First-principles data

## TiMoN2 (P-6m2), +1.6% biaxial strain in the (0001) plane, other dimensions held
DFT-PBE results
density of states within about 0.2 eV of the Fermi energy: 0.365 states/eV per atom
average Fermi velocity: 1.945 10⁵ m/s
ΔE vs. the undeformed cell: 11.49 meV atom⁻¹
average of the two in-plane principal stresses (tension taken as positive): 11.29 GPa

## AsB3Ga3N5 (P3m1), under biaxial strain of +1.5% in the (0001) plane, other dimensions fixed
rev-vdW-DF2 results
density of states within about 0.4 eV of the Fermi energy: 0.124 states/eV per atom
ΔE vs. the undeformed cell: 5.693 meV atom⁻¹
average of the two in-plane principal stresses (tension taken as positive): 6.105 GPa

## SSeZr, two-dimensional (2D) nanosheet
HSE03 results
remark: doubtful
CBM depth below vacuum: 5.1 eV

## GaS, two-dimensional (2D) nanosheet
DFT (LDA) results
ionization potential (IP): 6.4 eV

## AsB3PSb (P3m1)
AM05 results
calculated band-gap energy: 0.5 eV

## WAg (Cmmm)
DFT-PBEsol results
remark: doubtful
density of states within about 0.2 eV of the Fermi energy: 0.631 states/eV per atom
average Fermi velocity: 5.789 10⁵ m/s

## Re2SSe3 (P3m1), on the lattice of W2SSe3
DFT (LDA) results
calculated band-gap energy: 0.0 eV

## ordered Mg0.75Zn0.25O (Cmmm), under biaxial strain of +2.4% in the (001) plane, other dimensions fixed
AM05 results
ΔE vs. the undeformed cell: 12.49 meV atom⁻¹
average of the two in-plane principal stresses (tension taken as positive): 8.401 GPa

## Sn2Si7C (P1)
GFN1-xTB (tight binding) results
cell volume per atom: 21 Å3/atom

## SnZnS2 (P-6m2), on the lattice of PbZnS2
DFT (LDA) results
calculated direct gap E_g,dir: 0.394 eV

## GePb (F-43m), external pressure of 4.5 GPa
DFT-PBE results
remark: doubtful
H − H(NiAs-type): 85.68 meV atom⁻¹
average Fermi velocity: 8.018 10⁵ m/s

## PtRu3GeSi3 (Pm)
MACE-MPA-0 (machine-learned potential) results
E_form: -0.6 eV atom⁻¹

## AlAs2Ga2Sb (P3m1), +0.5% axial strain in the [11-20] direction
PBE0+D3(BJ)-ATM results
calculated direct gap E_g,dir: 1.248 eV

## AlInN3Sc (P3m1)
DFT-PBEsol results
ρ_calc: 4.762 g/cm³
mean NN distance: 1.999 angstrom
lattice parameter along the a axis: 3.393 angstrom
c: 16.01 angstrom
average Sc-site bond length (4 nearest neighbors): 2.064 angstrom

## Ni4P3S5 (R3)
MACE-MPA-0 (machine-learned potential) results
cell volume per atom: 15 Å3/atom

## wurtzite InN (P63mc), under biaxial strain of -2.25% in the (11-20) plane, other dimensions fixed
DFT-PBE results
frequency of the lowest Γ-point optical mode (negative values denote imaginary frequencies): 79.66 cm⁻¹